Computed values

Te$_4$S (P3$_2$21, trigonal)
functional: DFT-HSE06
theoretical E$_g$: 1.07 eV

MgW$_2$C$_3$ (P6$_3$/mmc, hexagonal)
functional: DFT-r2SCAN
bulk modulus K: 259 GPa

FeNi$_8$ (Cmmm, orthorhombic)
functional: DFT-r2SCAN
rigidity modulus: 106 GPa
modulus of elasticity: 273 GPa

Cu$_3$GeS$_4$ (I-42m, tetragonal)
functional: DFT-HSE06
theoretical E$_g$: 0.00 eV

LaAcO$_2$Te (Cmcm, orthorhombic)
functional: r²SCAN+rVV10
theoretical direct gap E$_g$^dir: 2.71 eV

Sc$_3$P$_2$S (Immm, orthorhombic)
functional: DFT-r2SCAN
D$_{calc}$: 3.43 g/cm^3
ΔE vs. competing phases: -8 meV atom⁻¹
density of states at the Fermi level: 0.27 per eV per atom

BaTi2VCo3Sb4 (R3m)
functional: DFT-r2SCAN
largest atom-resolved magnetic moment: 0.60 Bohr magnetons
magnetic polarization J: 0.00 T
magnitude of the spin polarisation P at the Fermi energy: 8 %

BeCo$_2$S$_4$ (Fd-3m, cubic)
functional: DFT-HSE06
theoretical direct gap E$_g$^dir: 2.19 eV